Calculated properties

- tantalum niobium vanadium carbide TaNb3V2C6 [C2/m], (100)-oriented surface, film thickness 13.8 Å: r2SCAN meta-GGA electronic density of states near the Fermi level (within about 0.2 eV) 0.426 states/eV per atom
- NPTi2(11-20) surface [R-3m], film thickness 9.5 Å: DFT-LDA (remark: doubtful) electronic density of states near the Fermi level (within about 0.2 eV) 0.372 states/eV per atom
- NbMoS4 [Cm], sheet, 1 layer: GGA-PBEsol electronic density of states near the Fermi level (within about 0.2 eV) 0.487 states/eV per atom
- hexagonal close-packed elemental ruthenium: GGA-PBE electronic density of states near the Fermi level (within about 0.2 eV) 0.771 states/eV per atom, mean Fermi velocity ⟨vF⟩ 6.992 10⁵ m/s
- hafnium niobium carbide HfNbC2 [P4/mmm], (110)-oriented surface, film thickness 6.8 Å: GGA-PBEsol electronic density of states near the Fermi level (within about 0.2 eV) 0.268 states/eV per atom
- calcium gallium aluminum antimonide Ca3GaAl2Sb [Imm2], (100)-oriented surface, film thickness 4.3 Å: r²SCAN+D3(BJ)-ATM electronic density of states near the Fermi level (within about 0.2 eV) 0.644 states/eV per atom
- niobium(III) nitride (NbN), (10-10)-oriented slab, ca. 8 Å thick, outermost niobium exchanged for indium: r²SCAN+SOC electronic density of states near the Fermi level (within about 0.2 eV) 0.299 states/eV per atom
- tungsten vanadium nitride WVN2 [P-3m1], (10-10)-oriented surface, film thickness 4.9 Å: WC electronic density of states near the Fermi level (within about 0.2 eV) 0.618 states/eV per atom
- cobalt indium antimonide Co2InSb [C2/m], (100)-oriented surface, film thickness 18.1 Å: GGA-PBE electronic density of states near the Fermi level (within about 0.2 eV) 0.882 states/eV per atom
- WMoSi4, (100) film, about 8 Å thick ({001} on the underlying tetragonal axes), with As for the outermost Si: DFT-LDA electronic density of states near the Fermi level (within about 0.2 eV) 0.741 states/eV per atom
- SiSnTe [P4/nmm], two-dimensional crystal, N = 2 layers: LDA (VWN) electronic density of states near the Fermi level (within about 0.2 eV) 0.479 states/eV per atom
- sodium copper arsenide NaCuAs [P63/mmc], (11-20)-oriented surface, film thickness 8.1 Å: r2SCAN meta-GGA electronic density of states near the Fermi level (within about 0.2 eV) 0.968 states/eV per atom
- NaYAgIn, (110) film, about 8 Å thick: DFT-LDA electronic density of states near the Fermi level (within about 0.2 eV) 0.762 states/eV per atom
- AuAgAl intermetallic [R3m], (11-20)-oriented surface, film thickness 5.9 Å: GGA-PBE electronic density of states near the Fermi level (within about 0.2 eV) 0.305 states/eV per atom
- FePd [P63/mmc], (10-10) surface, 9.3 Å film: GGA-PBEsol electronic density of states near the Fermi level (within about 0.2 eV) 0.812 states/eV per atom, DOS spin polarization near EF -61.96 %, largest single-site spin moment (m_max) 2.972 μB
- hcp osmium(10-10) surface, film thickness 14.2 Å: GGA-PBEsol electronic density of states near the Fermi level (within about 0.2 eV) 0.962 states/eV per atom
- Ba [Fm-3m], (111) surface, 3.6 Å film: r2SCAN meta-GGA electronic density of states near the Fermi level (within about 0.2 eV) 4.675 states/eV per atom
- molybdenum rhenium sulfide MoReS4 [C2/m], two-dimensional crystal, N = 2 layers: DFT-LDA electronic density of states near the Fermi level (within about 0.2 eV) 0.451 states/eV per atom
- hafnium niobium vanadium carbide HfNb2VC4 [R3m], (11-20)-oriented surface, film thickness 7.9 Å: GGA-PBE electronic density of states near the Fermi level (within about 0.2 eV) 0.420 states/eV per atom
- B31 nickel monosilicide(110) surface, film thickness 7.0 Å: r²SCAN+rVV10 electronic density of states near the Fermi level (within about 0.2 eV) 0.342 states/eV per atom
- molybdenum nickel silicide MoNiSi [F-43m], (110)-oriented surface, film thickness 3.9 Å: BLYP (remark: doubtful) electronic density of states near the Fermi level (within about 0.2 eV) 0.634 states/eV per atom
- NaHg2 intermetallic [P6/mmm], (10-10)-oriented surface, film thickness 13.4 Å: GGA-PBEsol electronic density of states near the Fermi level (within about 0.2 eV) 0.386 states/eV per atom
- AuCuSn2 intermetallic [P-6m2]: r2SCAN meta-GGA electronic density of states near the Fermi level (within about 0.2 eV) 0.321 states/eV per atom
- PdNi intermetallic [C2/m], (001)-oriented surface, film thickness 13.0 Å: DFT-LDA electronic density of states near the Fermi level (within about 0.2 eV) 1.652 states/eV per atom, DOS spin polarization near EF -76.21 %, largest single-site spin moment (m_max) 0.824 μB